First-principles data

Q: What does B3LYP-D4/C-PCM give for the intermediate that forms as the OH⁻ ion splits the Ge–O bond of an aqueous Ge(OGeH3)2(OH)-OGeH3 cluster used to model GeO2 (3 further explicit waters, etchant at 1 mol/L, associative path; at this point: adduct)?
A: The Ge–O distance to the leaving group is 1.825 Å.

Task: estimate the B3LYP-D4/C-PCM result for the second intermediate in the aqueous cleavage of the Ge-O bond of Ge(OH)F2-OSiH3 (a cluster model of SiGe's oxide) by water (3 further explicit waters, in pure water, associative path; at this point: adduct).
Answer: Ge–O distance to the leaving group 1.839 Å